Simulation summary

crystal, symmetry, case, method, remark, bulk modulus [GPa], measured
LaNiSn, P-62m, -, MACE-MPA-0 (machine-learned potential), -, 72, -
tetragonal Sr2PbTiO6, P4mm, -, MACE-MPA-0 (machine-learned potential), doubtful: it relaxed to a cell whose proportions differ from the given one's by over 8%, 76, -
tetragonal Zn3BeN2O, P4/mmm, -, DFT-r2SCAN, -, 156, -
cubic YAgCuIn, F-43m, -, DFT-PBEsol, -, 93, -
trigonal SnPb2Se3, P-3m1, -, DFT-PBEsol, -, 54, -
orthorhombic RuCu5, Cmmm, under 5 GPa, SevenNet-l3i5 (machine-learned potential), -, 191, -
monoclinic ordered W0.5Mo0.5P0.5As1.5, Cm, -, PET-OMat-S (machine-learned potential), -, 140, -
cubic Y3FeIn, Pm-3m, -, PET-OMat-S (machine-learned potential), -, 50, -
trigonal In2SnSTe2, P3m1, -, PET-MAD-S 1.6 (machine-learned potential), -, 31, -
tetragonal Rb2SnBr2I2, I4/mmm, -, DFT-r2SCAN, -, 15, -
Na3ClBr2, P-3m1, -, DFT-HSE06, -, 22, -
trigonal La2O3, P-3m1, in the unit cell of Pu2O3, PET-OMat-S (machine-learned potential), -, 192, "unstrained La2O3 (A-type hexagonal, P-3m1): bulk modulus = 113 GPa"